Simulation summary

Crystal & Symmetry & System & Functional & Remark & Result \\
\hline
Mo₃WSe₈ & Pmm2 & neutral Se on the Mo site (Se_Mo) (site 1 of 3), periodic cell with 24 atoms & DFT-HSE06 & doubtful & net spin magnetic moment per cell 0.500 μ_B; maximum local spin moment 0.562 μ_B \\
tungsten(IV) selenide (WSe₂) & - & neutral W on the Se site (W_Se) in a sheet, periodic cell with 36 atoms & DFT-HSE06 & - & net spin magnetic moment per cell 2 μ_B; maximum local spin moment 1.536 μ_B \\
Ga₂CS & R3m & Cd dopant on a Ga site (Cd_Ga) (3-fold site), 1 in every 14 substituted & DFT-PBE & doubtful: the moment doesn't fit the electron count, so bands are partly filled on this k-mesh & net spin magnetic moment per cell 0.555 μ_B; maximum local spin moment 0.037 μ_B \\
RhF3 & R-3c & neutral Rh vacancy, 32-atom cell & DFT-PBE & - & net spin magnetic moment per cell 2.996 μ_B; maximum local spin moment 0.587 μ_B \\
MgCdZn4O6 & R3 & neutral Zn vacancy (site 1 of 2), 24-atom cell & PBEsol+D3 & doubtful: the moment doesn't fit the electron count, so bands are partly filled on this k-mesh & net spin magnetic moment per cell 1.789 μ_B; maximum local spin moment 0.386 μ_B \\
PtNa₂O₃ & Fddd & Ga dopant on a Pt site (Ga_Pt), 1 in every 4 substituted & revTPSS & doubtful & net spin magnetic moment per cell 0.969 μ_B \\
Sn₂RbAsBr₂ & P6̄m2 & S dopant on a Br site (S_Br), 1 in every 8 substituted & SCAN & doubtful: the moment doesn't fit the electron count, so bands are partly filled on this k-mesh & net spin magnetic moment per cell 0.556 μ_B; maximum local spin moment 0.056 μ_B \\
Si₃Ge₅ & P3m1 & P dopant on a Ge site (P_Ge) (site 3 of 5), x_P = 20% & DFT-PBEsol & doubtful & net spin magnetic moment per cell 0.122 μ_B; maximum local spin moment 0.022 μ_B \\
GeSi₃O₈ & Immm & Sb dopant on a Ge site (Sb_Ge), 1 in every 4 substituted & DFT-PBE & - & net spin magnetic moment per cell 0.926 μ_B; maximum local spin moment 0.158 μ_B \\
otavite (cadmium(II) carbonate) & - & Ga dopant on a Cd site (Ga_Cd), x_Ga = 25% & DFT (LDA) & doubtful & net spin magnetic moment per cell 0.000 μ_B; maximum local spin moment 0.000 μ_B \\
Zn₂SSe & R3m & Sb dopant on a Zn site (Sb_Zn) (next to 3 S and 1 Se), 1 in every 14 substituted & DFT-PBEsol & - & net spin magnetic moment per cell 0.999 μ_B; maximum local spin moment 0.265 μ_B \\
VMg₂Br₆ & P3̄1m & Cd dopant on a Mg site (Cd_Mg), 1 in every 6 substituted & BLYP & - & net spin magnetic moment per cell 9 μ_B; maximum local spin moment 2.683 μ_B \\
ZnCoO₃ & R3̄ & neutral Co on the Zn site (Co_Zn), periodic cell with 40 atoms & SCAN & - & net spin magnetic moment per cell 11 μ_B; maximum local spin moment 2.915 μ_B \\
LiMgP & P6̄2m & Te dopant on a P site (Te_P) (next to 3 Li and 6 Mg), x_Te = 11.1% & r2SCAN0 & doubtful & net spin magnetic moment per cell 0.500 μ_B; maximum local spin moment 0.010 μ_B \\
calcite (calcium carbonate) & - & neutral Li interstitial defect (Liᵢ), periodic cell with 40 atoms & DFT-PBEsol & - & net spin magnetic moment per cell 1 μ_B; maximum local spin moment 0.190 μ_B \\
SnGeO4 & Pmn21 & neutral Ge vacancy, 24-atom cell & DFT-r2SCAN & - & net spin magnetic moment per cell 4 μ_B; maximum local spin moment 0.656 μ_B \\
TiVO3 & R-3 & Hf substituting for V, 1 in 8 & DFT-PBE & - & net spin magnetic moment per cell 1 μ_B; maximum local spin moment 1.928 μ_B \\
strontium gallium tantalate (Sr₂GaTaO₆) & I4/m & F dopant on an O site (F_O) (4-fold site), 1 in every 18 substituted & DFT-PBEsol & doubtful: the moment doesn't fit the electron count, so bands are partly filled on this k-mesh & net spin magnetic moment per cell 0.855 μ_B; maximum local spin moment 0.229 μ_B \\
Mg2Cd2ZnTe5 & Cm & neutral Cd vacancy (site 1 of 2), 30-atom cell & PBEsol+D3 & doubtful: the moment doesn't fit the electron count, so bands are partly filled on this k-mesh & net spin magnetic moment per cell 0.935 μ_B; maximum local spin moment 0.410 μ_B \\
Ga₃InN₄ & P6₃mc & neutral In vacancy defect (Vac_In), periodic cell with 32 atoms & DFT (LDA) & - & net spin magnetic moment per cell 2.939 μ_B; maximum local spin moment 0.706 μ_B \\
Sc2In2GaN5 & Cm & neutral N vacancy (site 2 of 5), 30-atom cell & DFT-PBE & - & net spin magnetic moment per cell 0.911 μ_B; maximum local spin moment 0.103 μ_B \\
Sn₄Ge₉Si₃ & P3m1 & In dopant on a Sn site (In_Sn) (site 1 of 4), x_In = 25% & PBE+D3(BJ) & doubtful & net spin magnetic moment per cell 0.347 μ_B; maximum local spin moment 0.083 μ_B \\
ZrLi₂TeO₆ & R3 & Ni dopant on a Li site (Ni_Li) (site 2 of 2), 1 in every 8 substituted & DFT-PBE & doubtful: the moment doesn't fit the electron count, so bands are partly filled on this k-mesh & net spin magnetic moment per cell 2.107 μ_B; maximum local spin moment 1.531 μ_B \\
cadmium monosulfide (CdS) & I4̄m2 & Mn dopant on a Cd site (Mn_Cd), +2% equibiaxial strain parallel to (001), Mn doping level 6.25% & optB88-vdW & - & net spin magnetic moment per cell 5 μ_B; maximum local spin moment 4.489 μ_B \\
InSb & P3m1 & neutral In-on-Sb antisite, 36-atom cell & DFT-PBE & doubtful & net spin magnetic moment per cell 0.232 μ_B; maximum local spin moment 0.018 μ_B \\
manganous sulfide (MnS) & R3̄m & Sb dopant on a Mn site (Sb_Mn), 1 in every 14 substituted & DFT-r2SCAN & - & net spin magnetic moment per cell 4 μ_B; maximum local spin moment 4.355 μ_B \\
ZnCd₂Se₂Te & Cm & neutral Cd vacancy defect (Vac_Cd) (site 4 of 4), periodic cell with 36 atoms & DFT-PBE & doubtful & net spin magnetic moment per cell 0.370 μ_B; maximum local spin moment 0.080 μ_B \\
alpha-trisilicon tetranitride & P31c & Al dopant on a Si site (Al_Si) (site 1 of 2), 1 in every 12 substituted & PBE0 & doubtful & net spin magnetic moment per cell 0.000 μ_B; maximum local spin moment 0.001 μ_B \\
cubic yttrium sesquioxide & - & neutral Y vacancy defect (Vac_Y) (site 2 of 2), periodic cell with 40 atoms & DFT-PBE & - & net spin magnetic moment per cell 3 μ_B; maximum local spin moment 0.255 μ_B \\
rock-salt magnesium monoxide & - & neutral Mg vacancy defect (Vac_Mg), periodic cell with 32 atoms & r2SCAN+D4 & - & net spin magnetic moment per cell 1.999 μ_B; maximum local spin moment 0.180 μ_B \\
Ga4TeSe3 & P3m1 & Si substituting for Ga (site 4 of 4), 25% Si & DFT (LDA) & doubtful & net spin magnetic moment per cell 0.000 μ_B; maximum local spin moment 0.000 μ_B \\
Sn2S3Se & Imm2 & P substituting for S (site 3 of 3), 1 in 12 & DFT-PBE & - & net spin magnetic moment per cell 0.998 μ_B; maximum local spin moment 0.283 μ_B \\